{"formula": "missing O atom near the interface of amorphous La2O3 with amorphous HfO2", "case": "interface 2, depth 1.2 Å into a-HfO2, CN(Hf) = 3, CN(La) = 1", "xc": "HISS", "remark": "one site in one model; shallow levels aren't counted; a lower structure may be missing", "stable defect charge at EF − EV = 0, with EV that of a-La2O3 [e]": 2, "equilibrium defect charge in the n-type limit, EF = EC of amorphous La2O3 [e]": 0.00}